Calculated properties

Q: What does optB88-vdW//rev-vdW-DF2 give for the dissociation of adsorbed CH₃CH₂CH₂CH into adsorbed CH₃CH₂CH₂C and H on the Al/Ni-terminated NiAl(110) surface (remark: not checked against measurements)?
A: The reaction energy (each species adsorbed separately) is -0.29 eV.

Q: What does LC-ωPBE-D3(BJ)/SMD//B3LYP-D4 give for the aqueous cleavage of the Si-O bond of Si(NHSiH3)(OSiH3)(OH)-OSiH3 (a cluster model of silicon oxynitride) by water (helped by H3PO4) (3 further explicit waters, etchant at 1 mol/L, associative path) (remark: this method missed its lab check)?
A: The Gibbs energy of the third intermediate relative to the separated reactants (adduct, 25 °C) is 74.4 kJ/mol, the Gibbs energy of the fourth transition state relative to the separated reactants (Si-O breaks, 25 °C) is 77.2 kJ/mol and the Gibbs energy of the product complex relative to the separated reactants (25 °C) is 36.8 kJ/mol.

Task: estimate the HSE06 + Boltzmann transport with a constant mean free path result for Pd3Be [Cmcm] (r2SCAN structure, axes a < c < b) (remark: not checked against measurements).
Answer: transverse orbital magnetoresistance Δρ/ρ (averaged over three axes, with field times mean free path at 100 T nm) 1.5 %, transverse orbital magnetoresistance Δρ/ρ (averaged over three axes, with field times mean free path at 1000 T nm) 34 %, longitudinal orbital magnetoresistance Δρ/ρ (averaged over three axes, with field times mean free path at 100 T nm) 0.86 % and longitudinal orbital magnetoresistance Δρ/ρ (averaged over three axes, with field times mean free path at 1000 T nm) 16 %

Q: What does optB86b-vdW give for few-layer WSe₂ (5 layers, AbA CaC AcA CaC AbA stacking order) (stacking written from the bottom layer up, anion sites capitalized) (remark: not checked against measurements)?
A: The valence band maximum relative to the vacuum above is -5.099 eV and the conduction band minimum relative to the vacuum above is -4.036 eV.